Simulation summary

crystal & symmetry & theory & result \\
\hline
tetragonal Pd$_9$ZnSb$_2$ & P4/mmm & DFT-r2SCAN & imaginary dielectric function ε$_2$ (interband only) at 0.5 eV 51; imaginary dielectric function ε$_2$ (interband only) at 0.75 eV 54; imaginary dielectric function ε$_2$ (interband only) at 1 eV 56; imaginary dielectric function ε$_2$ (interband only) at 1.25 eV 55; imaginary dielectric function ε$_2$ (interband only) at 1.5 eV 43; imaginary dielectric function ε$_2$ (interband only) at 2 eV 32 \\
La2NTe & P4/nmm & r2SCAN+rVV10 & absorptive part ε$_2$ of the interband dielectric function averaged from 800 to 2500 nm 3.3 \\
hexagonal ZrPdIn & P6$_3$/mmc & DFT-r2SCAN & CIELAB lightness L* 79; CIELAB a* 1; b* 3; C*$_{ab}$ 3 \\
monoclinic BaBr$_3$ & P2$_1$/m & r2SCAN+rVV10 & imaginary dielectric function ε$_2$ (interband only) at 3 eV 0.08; imaginary dielectric function ε$_2$ (interband only) at 5 eV 0.02 \\
monoclinic ZrTi$_2$Ni$_3$PdAs$_4$ & Pm & DFT-r2SCAN & G-modulus 64.7 GPa; Young's modulus 169 GPa; lateral contraction ratio ν 0.31; ρ$_{calc}$ 7.43 g/cm^3; bulk modulus 144 GPa; Ranganathan–Ostoja-Starzewski anisotropy index 0.13 \\
CuIn2S4 & Imma & r2SCAN shifted to the HSE06 gap & RI at 589 nm (along a) 2.15; RI at 589 nm (along b) 3.41; refractive index n$_c$ at 589 nm 2.57 \\
tetragonal Al$_2$PuAmO$_6$ & I-42m & r2SCAN+U & cell volume per atom 10.6 Å^3/atom \\
La2Y3ScTe6 & C2/m & r2SCAN+rVV10 & cell volume per atom 29.9 Å^3/atom \\
orthorhombic RbGeCl$_5$ & Imm2 & r2SCAN+rVV10 & energy separation ΔE to the next valence band 0.14 eV \\
triclinic C$_{17}$H$_{14}$ClNO$_5$ & P-1 & r2SCAN+rVV10 shifted to the HSE06 gap & E$_{onset}$ (direct absorption, α = 1/μm) 3.27 eV; theoretical offset of the absorption onset above the band gap 0.05 eV; E$_{onset}$ (direct absorption, α = 10/μm) 4.57 eV; α$_{dir}$(589 nm) 0.00 per μm; photovoltaic efficiency limit of a 0.5 μm film from direct optical transitions 1.4 % \\
tetragonal La$_2$Hf$_2$O$_5$Se$_2$ & I4/mmm & r2SCAN shifted to the HSE06 gap & refractive index n (λ → ∞) 2.27; ε$_{inf}$ 5.16; index of refraction at 589 nm 2.37; zero-frequency electronic birefringence Δn(0) 0.029; double refraction for 589 nm light 0.044; Abbe's number 18 \\
hexagonal LaNi$_3$Pd$_2$ & P6/mmm & DFT-r2SCAN & mean Bader charge on lanthanum atoms 1.58 e; mean Bader charge on nickel atoms -0.13 e; mean Bader charge on palladium atoms -0.59 e \\
orthorhombic ScHf$_3$ & Imm2 & DFT-r2SCAN & wavelength at the reflectance minimum 690 nm; dip reflectance 48 % \\
tetragonal Ca$_2$NiRh$_3$Ga$_4$ & P-4m2 & DFT-r2SCAN & shortest Ni–Ga distance 2.43 angstrom; shortest Rh–Ga distance 2.43 angstrom; shortest Ca–Ga distance 3.18 angstrom \\
Mg2Al3 & R-3m & DFT-r2SCAN & ε$_1$ at 633 nm -39; optical dielectric constant (imaginary part, 633 nm) 19 \\
tetragonal Ba$_2$CdS$_2$I$_2$ & I4/mmm & r2SCAN+rVV10 & electron effective mass in the ab plane 0.29 m₀; conduction-band effective mass along c 0.59 m₀ \\